According to PBE+D3, In2AlGaO6 in R3 (-2% isotropic strain within the (0001) plane) has a CBM effective mass of 0.23 m_0.